DFT results

Compound & Space group & System & Method & Result & measured \\
\hline
hexagonal Ba$_3$O$_{13}$Si$_2$Sn$_3$ & P$\bar{6}$2m & - & r2SCAN meta-GGA & volume 14.0 Å³/atom & - \\
monoclinic GaLuO$_7$SbY & C2/c & - & HSE06, with r²SCAN's spin-orbit correction & calculated band gap in the photodiode 4.81 eV & - \\
monoclinic Se$_3$Ti & P2$_1$/m & - & Boltzmann transport in two models of scattering (r²SCAN's bands fitted to HSE06's, with spin-orbit coupling) & two-signed Seebeck coefficient at 600 K 80 μV/K & - \\
tetragonal Ag$_3$GaIn$_8$ & P422 & - & r2SCAN meta-GGA & mean ε2 of the transitions between bands from 800 to 2500 nm 81.9; mean absorption of a small sphere in water from 700 to 1350 nm 1.4 μm² per μm³; mean absorption of a small sphere in water from 400 to 700 nm 6.2 μm² per μm³ & - \\
rhombohedral MgPo(01$\bar{1}$8) slab & R$\bar{3}$m & - & r2SCAN meta-GGA & surface energy 0.34 J/m2 & - \\
tetragonal BaNa$_2$O & P4/nmm & - & r2SCAN meta-GGA & volume 29.3 Å³/atom & - \\
orthorhombic ordered Hg$_{0.5}$Zn$_{0.5}$Se & Pna2$_1$ & - & HSE06+D3 & calculated least direct gap 1.13 eV; calculated band gap with spin-orbit coupling 1.01 eV; density 7.06 g/cm³; energy above competing phases 9 meV/atom & - \\
orthorhombic MoO$_4$Sr$_2$ & Immm & - & r²SCAN+U & bulk modulus 142 GPa & - \\
orthorhombic HfSbTaW & Cmcm & - & r²SCAN+rVV10 & net moment 0.00 μB/atom & - \\
Heusler GaLiPd$_2$ & - & - & r2SCAN meta-GGA & spin polarisation of the current, negative for the minority spin 0.00 % & - \\
jacutingaite (HgPt$_2$Se$_3$) & - & - & r²SCAN, intrinsic part, bands filled at 300 K & spin Hall conductivity in r2SCAN -43 ħ/e S/cm & - \\
triclinic Mo$_4$Nb$_2$O$_{17}$ & P$\bar{1}$ & - & r2SCAN meta-GGA & electronic permittivity 5.03; lowest optical vibration at Γ 18 cm⁻¹; highest vibration at Γ, with the longitudinal shift 1037 cm⁻¹; mean frequency of the polar vibrations 192 cm⁻¹ & - \\
tetragonal MgTe & P4/nmm & - & optB86b-vdW & calculated band gap 1.75 eV & MgTe (phase not stated): band gap = 3.5 eV (approximate) \\
Ti3TcZn & I4mm & spin-orbit: if heavy & r²SCAN with the coupling to phonons & Sommerfeld coefficient γ in r2SCAN, with any correction for spin-orbit coupling 16.47 mJ/(mol K²) & - \\
monoclinic Br$_3$GeI$_3$Na$_2$Sn(1 0 2) slab & P2$_1$/m & - & r²SCAN+rVV10 & surface energy 0.17 J/m2 & - \\
monoclinic BCa$_2$ClO$_3$ & P2$_1$/c & - & HSE06 hybrid DFT & calculated least direct gap 6.47 eV & - \\